compound  system  theory  remark  result
the gas-phase dissociation TaCl4(SMe) → TaCl4 + SMe  -  r2SCAN-D4//ωB97X-D3(BJ)  not checked against measurements  bond strength (BDE, 0 K) 2.80 eV
CF4 adsorbed on α-cristobalite SiO2(101) with 4.9 Si-CH3 per nm²  coverage 0.61 per nm², intact  r2SCAN+rVV10  -  E_def,surf 0.02 eV; adsorbate contribution to the deformation energy 0.00 eV; interaction energy between the deformed adsorbate and the deformed surface -0.22 eV; adsorption energy contribution from nonlocal vdW correlation -0.17 eV; ΔZPVE upon adsorption 0.01 eV; maximum harmonic frequency of the adsorbate 1235 cm^-1
a-InGaZnO₄  O atom (bonded to 1 In and 3 Zn; 3.55 Å from the defect) at an O vacancy (charge 0; the missing O was bonded to 1 In, 1 Ga and 1 Zn; nearest metals In at 1.6 Å, Ga at 1.7 Å, Zn at 2.2 Å, Zn at 3.0 Å and Ga at 3.6 Å)  DFT (r2SCAN)  such values missed their lab check; a learned potential made the glass; the sign means little, as η is near 1  ¹⁷O C_Q -1.05 MHz; EFG tensor asymmetry 0.92
a-Al₂O₃ (7.2 OH/nm²)  inhibitor layer of 1,2-ethanedithiol (bound by ethanedithiol + OH* → C2H5S2* + H2O), surface cell area 1.11 nm²  r2SCAN+rVV10  this method missed its lab check on layers' densities and losses; one patch of a glass that a learned potential made; the full layer is unfavourable at 200 °C and 100 Pa; the slab has a lower form  saturation coverage, until sites run out or further molecules gain over 0.5 eV less than the first 2.7 molecules per nm²
the reaction B2* → 2 B* on Co/Si-terminated CoSi(100)  -  rev-vdW-DF2  not checked against measurements; the surface itself rearranges  energy of reaction with all species adsorbed separately 1.82 eV
Si(100)(2×1)-F, one F atop each dimer atom  etch step (*Si)2(*SiF)Si• + Cl2(g) → (*Si)2(*SiF)SiCl + Cl(g) (the dangling bond taking Cl from Cl2), 1.18 nm² supercell  r2SCAN+rVV10  without the halogen atom's spin-orbit coupling  ΔZPE_ads (before reaction) 0.02 eV
pristine TiN(100)  reaction MoO2Cl2 → MoO2Cl* + Cl* at a full inhibitor layer of ethanethiol (bound by EtSH → C2H5S* + ½ H2; 5.0 per nm²), less one molecule per cell,, 1.78 nm² supercell, gas pressure 10 Pa  transition-state theory on rev-vdW-DF2//r2SCAN+rVV10  not checked against measurements; from a constrained structure, not a true saddle; its electronic state is in doubt; other bonds change too; the inhibitors move aside, over an unknown barrier; with estimated vibrations  log10 of the backward rate constant (s⁻¹) at 400 °C 7.2
gas-phase dissociative ionization e⁻ + Mo(NtBu)H2 → MoH2⁺ (rearranged) + NtBu + 2 e⁻  -  B2GP-PLYP-D3(BJ)//ωB97X-D3(BJ)  not checked against measurements  thermodynamic threshold (T = 0 K) 11.76 eV